Computed values

compound, symmetry, case, theory, remark, result
orthorhombic TiW2MoAl12, Pmm2, -, rev-vdW-DF2, -, DOS within ~0.4 eV of E_F 0.403 states/eV per atom
trigonal La3PdAl3Si2, P31m, "neutral Al antisite on the Si site, 27 atoms per supercell", r2SCAN, -, DOS within ~0.4 eV of E_F 0.460 states/eV per atom
tetragonal Zr2MoAu, P4/mmm, -, v2-sregTM, -, DOS within ~0.4 eV of E_F 0.793 states/eV per atom
monoclinic ordered Sn0.25Ge0.75, C2, -, PBEsol, doubtful: it relaxed to a cell whose proportions differ from the given one's by over 8%, DOS within ~0.4 eV of E_F 0.066 states/eV per atom
hexagonal Co7P4, P-6m2, "neutral vacancy on the P sublattice (8-fold site), 33 atoms per supercell", TM, -, DOS within ~0.4 eV of E_F 0.686 states/eV per atom; spin polarization ratio near the Fermi energy -37.51 %; total magnetization of the cell 11.03 μB; largest on-site spin moment 1.768 μB
rhombohedral CuFeSb, R3m, "Zn at the Cu position (8-fold site), 1 of 8 replaced", HSE06, -, DOS within ~0.4 eV of E_F 0.297 states/eV per atom; spin polarization ratio near the Fermi energy -13.68 %; total magnetization of the cell 23.61 μB; largest on-site spin moment 3.183 μB
hexagonal LaPdNi3B, P6/mmm, "neutral Pd antisite on the La site (18-fold site), 36 atoms per supercell", PBEsol, -, DOS within ~0.4 eV of E_F 0.428 states/eV per atom
orthorhombic Ti4Mo5, Fmmm, -, WC, -, DOS within ~0.4 eV of E_F 1.224 states/eV per atom
tetragonal Mg2Rh4AlSi, P4/mmm, -, MS-B86bl, -, DOS within ~0.4 eV of E_F 0.180 states/eV per atom
cubic Ta3Mo, Fm-3m, "neutral vacancy on the Mo sublattice, 32 atoms per supercell", r2SCAN+rVV10, -, DOS within ~0.4 eV of E_F 1.052 states/eV per atom
Sc4Au3Sn, R-3m, "Al substituting for Sn, 1 in 4", optB88-vdW, -, DOS within ~0.4 eV of E_F 0.859 states/eV per atom
tetragonal SrRhGeSi2, I4mm, "As at the Si position, 1 of 10 replaced", PBEsol, -, DOS within ~0.4 eV of E_F 0.344 states/eV per atom